LAK on r2SCAN geometries gives an H atom (neighbours Zn at 1.89 Å (which has 3 O), In at 2.12 Å (4 O), In at 2.16 Å (4 O), In at 2.17 Å (5 O); nearest O at 2.60 and 2.63 Å) at an O vacancy holding one H (charge 0; as H on metal; the missing O was bonded to 3 In and 1 Zn; nearest metals Zn at 1.8 Å, In at 1.9 Å, In at 2.3 Å, In at 2.3 Å and Ga at 3.5 Å) in InGaZnO4 in the amorphous state (remark: a learned potential made the glass; it may ionize in a larger cell; this form is never the stable one in HSE06) a local s spin magnetization inside the PAW sphere of 0.027 electrons.